| Formula | Symmetry | System | Functional | Result |
|---|---|---|---|---|
| zircon-type ZrSiO$_4$ | - | substitutional W impurity at the Si site (W$_\text{Si}$) | HSE06 | distance between W and its nearest neighbor O in the +2 charge state 1.74 Å; W dopant offset from the lattice site at q = +2 0.00 Å; distance between W and its nearest neighbor O in the +1 charge state 1.80 Å; W dopant offset from the lattice site at q = +1 0.00 Å; distance between W and its nearest neighbor O in the 0 charge state 1.84 Å; W dopant offset from the lattice site at q = 0 0.04 Å |
| cubic La$_2$O$_3$ | #206 | W interstitial (W$_\text{i}$) | HSE06 | distance between W and its nearest neighbor O in the +6 charge state 1.92 Å; distance between W and its nearest neighbor O in the +5 charge state 1.91 Å; distance between W and its nearest neighbor O in the +4 charge state 2.03 Å; distance between W and its nearest neighbor O in the +3 charge state 2.14 Å; distance between W and its nearest neighbor O in the +2 charge state 2.17 Å; distance between W and its nearest neighbor O in the +1 charge state 2.27 Å |